Calculations on cadmium impurity atoms dissolved in ruthenium monoaluminide (space group Pm-3m) (chemical-potential range limited by precipitation of the pure elements or by vacancies forming spontaneously, without other compounds as competing phases) with PBEsol on r2SCAN geometries (remark: the same calculation in r2SCAN missed its lab check; this route is in doubt) yield an equilibrium activation energy Q for diffusion via Ru vacancies in the Ru-rich limit, measured from its lowest-energy site of 4.05 eV, an activation energy for Al-vacancy-mediated diffusion at equilibrium under Ru-rich conditions, referenced to the most stable site of 6.27 eV, an activation energy for Ru-vacancy-mediated diffusion at equilibrium under Al-rich conditions, referenced to the most stable site of 2.80 eV and an equilibrium activation energy Q for diffusion via Al vacancies in the Al-rich limit, measured from its lowest-energy site of 10.03 eV.